With HSE06, we obtain for Co₃RuAg₆Cu₆ in Pm (remark: doubtful: it includes the strain energy of another functional's geometry) a Co₂Ag₃Cu₃–Ru₂Ag₃Cu₃ mixing energy (R3̄m endmembers as reference) of -11.51 meV per atom.